Computed values

formula, case, theory, remark, "core-level W 4f7/2 binding energy (from the Fermi level, calibrated to one measured line) [eV]", core-level W 4f7/2 binding-energy shift (relative to the substrate's own line) [eV]
clean W(110) surface, "surface W atom (bonded to H and 10 W; level with the adsorbate-free surface's top heavy atom; one of 2 alike) beside reacted trisilylamine (split into H8NSi3 (on W) and H (on W)), areal coverage of 0.88 per square nanometer", RPBE ΔSCF on r²SCAN+rVV10 geometries, "its lab check passed, but had no case like this; other products may be lower", 31.21, -0.18